Simulation summary

With HSE06 + transition-state theory with r2SCAN prefactors, we obtain for an O vacancy in amorphous In-Zn oxide (In:Zn = 1:3) (153-atom sample no. 1) (remark: a learned potential made the glass; not checked against measurements) a log₁₀(D / cm² s⁻¹) at 100 °C for EF = E_CBM, including trapping at q = 0 of -13.2, a log₁₀(D / cm² s⁻¹) at 200 °C for EF = E_CBM, including trapping at q = 0 of -10.7, a log₁₀(D / cm² s⁻¹) at 300 °C for EF = E_CBM, including trapping at q = 0 of -9.1 and a log₁₀(D / cm² s⁻¹) at 400 °C for EF = E_CBM, including trapping at q = 0 of -8.1.
Calculations on the removal of one surface atom as SiBr2(g) on Si(100)-(2×1):H (one H on each dimer atom) with 3.4 H per nm² replaced by Br (1.18 nm² surface cell) with r2SCAN+rVV10 (remark: not checked against measurements; an upper bound) yield an E_removal (easiest site found, any ligands from the surface) of 6.11 eV.
Calculations on Cu on Si's site in 4H-SiC in P63mc (4H polytype, charge 0, spin 3/2, on the hexagonal site of Si, about C3v symmetry, nucleus: C with 4 Si at 1.88 to 1.89 Å, 4.76 Å from the atom with the most spin, mean of 6 alike) with r2SCAN on HSE06 geometries (remark: in a test radical the isotropic part was over 25% off the all-electron value) yield an A_iso(¹³C) of 4.52 MHz and a ¹³C anisotropic hyperfine parameter b (A∥ = a + 2b) of 1.67 MHz.
Calculations on Ge in place of one Ru atom in the top plane of the Ru(10-10) surface with rev-vdW-DF2 yield a vertical offset of Ge above the highest atoms of the clean substrate of 0.07 Å, an off-center displacement of Ge of 0.07 Å, a Ge–Ru NN distance of 2.63 Å, an atoms-in-molecules (AIM) charge of germanium of 0.09 e and a maximum host-atom displacement of 0.08 Å.
Calculations on gaseous GeH3(SiH3)⁻ (doublet, anion of: (silyl)germane) with ωB97X-D3(BJ) (remark: the ion is at best metastable) yield a shortest distance from the central germanium atom to a ligand hydrogen atom of 1.569 Å, a longest center-to-ligand Ge–H distance of 1.619 Å, a Ge–Si interatomic distance of 2.577 Å, a smallest angle between two Ge–H bonds at the same Ge atom of 100 °, a max. bond angle H-Ge-H of 101 ° and a smallest H–Ge–Si bond angle of 105 °.
With HSE06 on r2SCAN geometries, we obtain for an In atom (bonded to 5 O; 3.81 Å from the defect) at an O vacancy holding one H (charge -1; as H on metal; the missing O was bonded to 3 In; nearest metals In at 1.6 Å, In at 1.9 Å, In at 2.1 Å, Zn at 3.0 Å and Zn at 3.3 Å) in InGaZnO4 (amorphous, low density, 4.75 g/cm³) (remark: such values missed their lab check, which had only other elements; a learned potential made the glass; it may ionize in a larger cell; metals trap two of the electrons, and in HSE06 such forms are almost never as stable as charge +1) a ¹¹⁵In nuclear quadrupole coupling constant (C_Q) of 491 MHz.
With ωB97M-V/SMD//B3LYP-D4, we obtain for the intermediate in the aqueous cleavage of the Si-F bond of Si(SiH3)3-F (a cluster model of silicon after a halogen's etch) by OH⁻ (2 further explicit waters, etchant at 1 mol/L, associative path; at this point: adduct) a Wiberg bond index of the Si–F bond to the leaving group of 0.22, an IAO charge on the central Si atom of 0.56 e, a q_IAO(leaving F) of -0.69 e and a Wiberg index of the Si–O bond just formed of 0.57.
With r2SCAN on r2SCAN+rVV10 geometries, we obtain for a surface Ti atom (bonded to 5 O; 0.6 Å below the surface's top heavy atom; one of 9 alike) of pristine (001) facet of anatase TiO2 (remark: the real surface's full reconstruction is left out; less sure, as electrons probably drifted into a level that the hole pulls down) a net Bader charge of the core-ionized titanium atom, core-hole charge included of 2.07 e.
Calculations on Ge (Fd-3m) with P on 3.12% of the Ge sites (1.4×10²¹ cm⁻³) (periodic array of neutral dopants, at the undoped r2SCAN lattice, no spin-orbit coupling, conduction band edge taken at L) with DFT (r2SCAN) (remark: not checked against measurements) yield a conduction valley offset ΔEΓ from the band edge (undoped host) of -0.062 eV, a conduction valley shift (EΓ − Ec)_doped − (EΓ − Ec)_undoped of -0.102 eV, a position of the conduction band's Δ minimum (k = 0.81 ΓX) with respect to Ec before doping of 0.346 eV and a doping-induced change in the Δ-valley energy (k = 0.81 ΓX) relative to the conduction band edge of 0.030 eV.
Calculations on an O atom (bonded to 2 Ga and 2 Zn; 2.84 Å from the defect) at interstitial H (charge +1; as a hydroxyl; nearest metals Zn at 2.4 Å, Ga at 2.6 Å, Ga at 2.6 Å, Zn at 2.8 Å and Zn at 2.8 Å) in a-GaZnO (Ga:Zn = 5:1) with LAK on r2SCAN geometries (remark: such values missed their lab check; a learned potential made the glass) yield a ¹⁷O quadrupolar coupling constant C_Q of 3.03 MHz.
Calculations on the elementary step *Al(CH3CH(CH2)CH3)Cl2 → *Al(CH3CH(CH2)CH3)Cl + *Cl on NiAl(110) (Al/Ni-terminated) with rev-vdW-DF2 yield a dTS(Al-Cl), breaking bond of 2.69 Å, an absolute value of the transition-state imaginary frequency, frozen slab of 27 cm^-1, a net Bader charge on the adsorbate in the activated complex of -0.35 e and a ZPE difference between transition state and initial state of 0.00 eV.
With PBEsol on r2SCAN+rVV10 geometries, we obtain for a slab model of the orthorhombic Pca21 HfO2 (101) surface (free-standing, 8 cation layers) (P ∥ c, Cl⁻(ads) on the P+ face and H⁺(ads) on the P− face, 1 of each per 36 Å² cell) (remark: not checked against measurements; sensitive to the arrangement of H) a vacuum level (VL) offset of the +P face with respect to the −P face of 1.30 eV.
With PBE0-D3(BJ)//ωB97X-D3(BJ), we obtain for gaseous SiHFBr (name: bromofluorosilyl radical) (remark: not checked against measurements) an IE_v of 9.14 eV, a vertical electron affinity (VEA) of 1.29 eV, an adiabatic electron affinity of 2.09 eV and a vertical detachment energy (VDE) of the anion of 2.76 eV.
Calculations on Nb-substituted BaTiO3 perovskite (2 Nb replacing Ti, 1 Ba vacancy, 8-f.u. cell) (lowest-energy arrangement identified, zero stress, space group Cm (No. 8)) with r2SCAN+rVV10 (remark: not checked against measurements) yield a calculated band gap Eg of 2.27 eV.
With r2SCAN molecular dynamics, we obtain for a knocked-on oxygen atom in aluminum oxide Al2O3 (corundum structure, PKA coordinated by 4 Al, 190-atom supercell at 0 K, recoil direction [0.96 -1 0.04 0.74], 29° from the direction to a bonded neighbor, impact parameter 0.8 Å with the O atom 2.6 Å ahead, single trajectory, PKA energy 46.9 eV) a PKA displacement at t = 2.84 fs of 0.66 Å, a PKA displacement at t = 3.81 fs of 0.86 Å, a PKA displacement at t = 5.93 fs of 1.22 Å, a PKA displacement at t = 8.52 fs of 1.58 Å, a PKA displacement at t = 12.81 fs of 2.06 Å and a PKA displacement at t = 19.08 fs of 2.44 Å.
Calculations on a Hf atom (in Cl3H2HfO2Y; bonded to O and 3 Cl) of the adsorbed product of the step Y-O-H* + HfCl4 → Y-O-HfCl3* + HCl (earlier: YCp3 binds at O-H and loses Cp as CpH, then H2O replaces the grafted group's Cp with OH, releasing CpH (twice)) on (101) surface of α-cristobalite SiO2 with a single-silanol density of 4.9 nm⁻² (0.61 nm⁻² coverage) with r2SCAN+rVV10 (remark: one OH had gained or lost an atom beforehand, which the equation doesn't show; the product may have lower forms) yield a d(Hf–O) of 1.83 Å, a minimum Hf–Cl bond length of 2.33 Å, a longest Hf-Cl bond distance of 2.37 Å and a height h above the top non-H atom of the adsorbate-free slab of 3.0 Å.
Calculations on a substitutional Mg impurity (Mg_C) in diamond (C) with DFT (r2SCAN) (remark: this charge state isn't settled) yield a Mg–C nearest-neighbour bond length for charge +1 of 1.85 Å and a displacement of Mg from the lattice site in charge state +1 of 0.02 Å.
With harmonic transition-state theory on rev-vdW-DF2, we obtain for the formation of AlCl* and N(CH3)2* from Al(N(CH3)2)Cl* on the RuAl(100) surface terminated by aluminum (remark: this method missed its lab check on barriers) a lg(k_fwd/s⁻¹) at 200 °C of 2.3, a lg(k_fwd/s⁻¹) at 300 °C of 4.2, a lg(k_fwd/s⁻¹) at 400 °C of 5.6 and a lg(k_rev/s⁻¹) at 300 °C, site-normalised, unit coverages of 9.9.
Calculations on a surface N atom (bonded to 3 Ga, and to Si of the adsorbate; 0.2 Å above the adsorbate-free surface's top heavy atom) beside reacted SiMe3Cl (split into C2H6ClSi (on Ga and N) and CH3 (on Ga)) on clean (10-10)-oriented GaN surface (1.01 nm⁻² coverage) with HSE06 ΔSCF on r2SCAN+rVV10 geometries (remark: its lab check passed, but had no case like this; other products may be lower) yield a N 1s core-level binding energy (CLBE, from the surface's pre-adsorption vacuum level, aligned to one measured peak) of 402.48 eV and a N 1s core-level shift with respect to the substrate line of 0.69 eV.
With harmonic transition-state theory on rev-vdW-DF2, we obtain for the reaction Ni(cyclo[CCHCHCHCH])(Cp)* → Ni(Cp)* + cyclo[CCHCHCHCH]* on Ni(111) (remark: this method missed its lab check on barriers; no saddle, and the path may rise further) a lg(k_fwd/s⁻¹) at 200 °C of 4.6, a lg(k_fwd/s⁻¹) at 300 °C of 6.0, a lg(k_fwd/s⁻¹) at 400 °C of 7.0 and a lg(k_rev/s⁻¹) at 300 °C, site-normalised, unit coverages of 11.7.
Calculations on the aqueous cleavage of the Ge-O bond of Ge(OH)2F-OSiH3 (a cluster model of SiGe's oxide) by water (3 further explicit waters, in pure water, associative path) with LC-ωPBE-D3(BJ)/SMD//B3LYP-D4 (remark: this method missed its lab check; the change with temperature is unreliable) yield a lg(k/s⁻¹) per bond from Eyring theory in pure H2O at 80 °C of 7.1 and a lg(k/s⁻¹) per bond from Eyring theory in pure H2O at 160 °C of 6.6.
With RPBE//rev-vdW-DF2, we obtain for SiH3SiH2(ads) → SiH3(ads) + SiH2(ads) on W(110) (remark: an adsorbate has partly split; the path may rise further; the barrier may be far too high, as the path may not begin at the reactant's lowest pose; only an estimate, as no saddle converged; further bonds break past the saddle) an intrinsic activation energy of the surface step, from the adsorbed reactant of 2.12 eV.
With transition-state theory with Eckart tunneling on CCSD(T)//ωB97X-D3(BJ), we obtain for MoO2Br2 + H2O → MoO(OH)2Br2 (addition, gas phase) (remark: not checked against measurements; may be far slower at low pressure; its basis overbinds saddles with such heavy atoms, so the barrier is probably too low) a common logarithm of the high-pressure limiting rate coefficient in cm³ molecule⁻¹ s⁻¹ at 100 °C of -25.6, a common logarithm of the high-pressure limiting rate coefficient in cm³ molecule⁻¹ s⁻¹ at 200 °C of -23.2, a common logarithm of the high-pressure limiting rate coefficient in cm³ molecule⁻¹ s⁻¹ at 300 °C of -21.5 and a common logarithm of the high-pressure limiting rate coefficient in cm³ molecule⁻¹ s⁻¹ at 400 °C of -20.3.
With r2SCAN+rVV10//rev-vdW-DF2, we obtain for the reaction Mo(N(CH3)2)4* → Mo(CH3NCH2)(N(CH3)2)3* + H* on Mo(110) precovered with 11.4 H per nm² (surface cell area 1.75 nm²) (remark: the same calculation in rev-vdW-DF2 missed its lab check on clean surfaces' barriers) an intrinsic activation energy of the surface step, from the adsorbed reactant of 0.64 eV, a saddle-point energy with respect to the gaseous reactant of -2.66 eV and a change in transition-state energy from the clean surface, with both energies relative to the gas of 1.30 eV.